First-principles data

r²SCAN+rVV10 predicts that Ba₂O₂Sb₂Se₃ (space group C2/m, #12) has a mean Bader charge on barium atoms of 1.52 e, a mean Bader charge on antimony atoms of 1.34 e, a mean Bader charge on oxygen atoms of -1.34 e and a mean Bader charge on selenium atoms of -1.02 e.
r²SCAN predicts that Rh₃Ti₂Zn₂ (space group C2/m, #12) has a plasma energy ħω_p of 3.77 eV, a root mean square (RMS) electron velocity on the Fermi surface of 4.63 ×10⁵ m/s, a ρ0λ product of 18.0 ×10⁻¹⁶ Ω m², an ωp,min of 3.52 eV, a largest principal plasma frequency of 4.15 eV and a ρ0λ along the best axis of 14.9 ×10⁻¹⁶ Ω m².
r²SCAN+rVV10 gives BiBrI₂ (space group C2/m, #12) a nearest-neighbour bond length d(Bi–Br) of 2.91 Å and a nearest-neighbour bond length d(Bi–I) of 3.06 Å.
r²SCAN+rVV10 gives I₈KSr₂Y (space group P2/m, #10) a theoretical energy gap of 3.50 eV.
r²SCAN gives AuBaIn (space group P-62m, #189) a plasma energy ħω_p of 3.40 eV, a root mean square (RMS) electron velocity on the Fermi surface of 4.58 ×10⁵ m/s, a ρ0λ product of 21.4 ×10⁻¹⁶ Ω m², an ωp,min of 3.26 eV, a largest principal plasma frequency of 3.66 eV and a ρ0λ along the best axis of 16.3 ×10⁻¹⁶ Ω m².
r²SCAN predicts that Co₃Ge₂ (space group Cmcm, #63) has a V/N of 12.5 A^3/atom.
r²SCAN gives Mo₄Nb₃Ta₄ (space group C2/m, #12) an ε1 at 633 nm of -4.0 and a dielectric loss factor ε″ at 633 nm wavelength of 24.
r²SCAN gives Ag₂Au₄Mg₃ (space group C2/c, #15) an Ag 4d orbital occupancy per atom of 9.9, an occupied Ag 4d band centre relative to EF of -5.17 eV, an Au 5d orbital occupancy per atom of 9.8 and an occupied Au 5d band centre relative to EF of -4.85 eV.
r²SCAN predicts that LaPtGa (space group P63/mmc) has a Vzz at the La nucleus of -7.24 ×10²¹ V/m², a La-site field-gradient asymmetry parameter of 0.00, a magnitude of CQ(La) of 36.0 MHz, a highest pure quadrupole resonance frequency of lanthanum of 7.72 MHz, a Vzz at the Ga nucleus of 15.7 ×10²¹ V/m² and a Ga-site field-gradient asymmetry parameter of 0.00.
r²SCAN predicts that Ge₇Ru₂Sr₃ (space group Cmmm, #65) has an absorptive part of the interband relative permittivity at 0.5 eV of 62, an absorptive part of the interband relative permittivity at 0.75 eV of 48, an absorptive part of the interband relative permittivity at 1 eV of 35, an absorptive part of the interband relative permittivity at 1.25 eV of 28, an absorptive part of the interband relative permittivity at 1.5 eV of 23 and an absorptive part of the interband relative permittivity at 2 eV of 13.
r²SCAN gives HfIr₃Lu₂ (space group P4/mmm, #123) an average volume of lutetium atoms by Bader partitioning of 13.1 Å^3, an average volume of hafnium atoms by Bader partitioning of 11.9 Å^3 and an average volume of iridium atoms by Bader partitioning of 23.8 Å^3.
r²SCAN+U gives Cu₂MgMn₃O₈ (space group P4₃32, #212) a Vzz at the Cu nucleus of 2.51 ×10²¹ V/m², a Cu-site field-gradient asymmetry parameter of 0.00, a magnitude of CQ(Cu) of 13.4 MHz, a highest pure quadrupole resonance frequency of copper of 6.68 MHz, a Vzz at the Mg nucleus of -1.33 ×10²¹ V/m² and a Mg-site field-gradient asymmetry parameter of 0.00.
r²SCAN predicts that AgAuSe2 (space group P21/c) has an optical absorption per unit volume of a small spherical particle in water between 400 and 700 nm of 20 μm²/μm³ and an optical absorption per unit volume of a small spherical particle in water between 700 and 1350 nm of 3.1 μm²/μm³.
r²SCAN predicts that Nb3VMo (space group C2/m) has an average volume of niobium atoms by Bader partitioning of 17.1 Å^3, an average volume of vanadium atoms by Bader partitioning of 13.5 Å^3 and an average volume of molybdenum atoms by Bader partitioning of 19.1 Å^3.
r²SCAN predicts that Sc2ZrPdO (space group P4/mmm) has a magnitude of CQ(Zr) of 9.33 MHz, a highest pure quadrupole resonance frequency of zirconium of 2.80 MHz, a Vzz at the O nucleus of 0.81 ×10²¹ V/m², an O-site field-gradient asymmetry parameter of 0.00, a magnitude of CQ(O) of 0.501 MHz and a highest pure quadrupole resonance frequency of oxygen of 0.150 MHz.
r²SCAN gives LiPrSn2 (space group Cmcm) a worst-axis ρ0λ of 68.4 ×10⁻¹⁶ Ω m².
r²SCAN gives AuCd₄Li₂Pd (space group P4/mmm, #123) a ΔHf of -0.39 eV per atom.
r²SCAN predicts that MoTi₅ (space group P4/mmm, #123) has a density of states at the Fermi level of 1.51 per eV per atom.
r²SCAN predicts that IrMg₂Zn (space group Pmmn, #59) has a CIE 1976 lightness of 82, an a* (CIELAB colour) of -1, a color parameter b* of 4 and a C*ab of 4.
r²SCAN predicts that IrPd₂S₂ (space group Ibam, #72) has an optical absorption per unit volume of a small spherical particle in water between 400 and 700 nm of 14 μm²/μm³ and an optical absorption per unit volume of a small spherical particle in water between 700 and 1350 nm of 4.9 μm²/μm³.
r²SCAN predicts that Bi₂O₈PuSr (space group Cmmm, #65) has a V/N of 16.0 A^3/atom.
r²SCAN gives GePt₄Sr₂Zn₃ (space group P-4m2, #115) a bare Drude plasma energy of 4.43 eV, a smallest principal value of unscreened ħω_p of 2.73 eV, an energy of the lowest plasmon mode of 11.72 eV, a −ε1/ε2 at 633 nm of 0.48, a total solar absorptance of an opaque surface of 36 % and a light transmittance τv of a 10 nm layer of 30 %.
r²SCAN shifted to the HSE06 gap gives BeCrS₇Sm₃ (space group P6₃, #173) (remark: 4f levels left out) a theoretical E_onset − Eg of 0.05 eV, an optical absorption edge at 10 μm⁻¹ (direct transitions only) of 2.97 eV, a direct contribution to the absorption coefficient at 589 nm of 0.00 per μm and an ideal PCE at 0.5 μm absorber thickness (direct transitions only) of 18.8 %.
r²SCAN predicts that Ag₆InSr₂Zn (space group C2/m, #12) has an ε1 at 633 nm of -13 and a dielectric loss factor ε″ at 633 nm wavelength of 12.